Simulation summary

| Formula | Space group | Theory | Result |
|---|---|---|---|
| CsYCdTe3 | Cmcm | HSE06 hybrid DFT | calculated band gap 2.2 eV |
| LiTiVO4 | P4122 | r2SCAN meta-GGA | formation energy per atom -2.9 eV atom⁻¹ |
| Ca2RhNbO6 | P21/c | HSE06 hybrid DFT | calculated smallest valence-to-conduction band separation at the same k-point 2.71 eV |
| AgAlSiS4 | I-4 | DFT (PBE) | net magnetization 0.0 μB per atom |